Calculated properties

amorphous InGaZnO₄ (a-InGaZnO₄), O atom (bonded to 1 In and 3 Zn; 3.82 Å from the defect) at interstitial H (charge -1; as H on metal; nearest metals Zn at 1.6 Å, Zn at 1.7 Å, Zn at 3.0 Å, Ga at 3.1 Å and Zn at 3.2 Å) by HSE06 on r2SCAN geometries (remark: such values missed their lab check; a learned potential made the glass; usually not the lowest form at this charge) => ¹⁷O quadrupole coupling constant (C_Q) 3.93 MHz